Computed values

At the HSE06 level, the niobium-nitrogen pair (Nb(Hf)–N(i)) in baddeleyite-type hafnia (charge +1, spin 1/2, about C1 symmetry, nucleus: O with 4 Hf at 2.13 to 2.29 Å, 2.79 Å from the atom with the most spin) (remark: this charge is never the stable one) shows a ¹⁷O A-tensor eigenvalue of smallest magnitude of -3.40 MHz, a ¹⁷O principal hyperfine coupling constant (middle by magnitude) of -3.45 MHz, an oxygen-17 hyperfine interaction tensor eigenvalue farthest from zero of -9.94 MHz and a core-polarization contribution to the ¹⁷O isotropic hyperfine coupling constant of 1.51 MHz.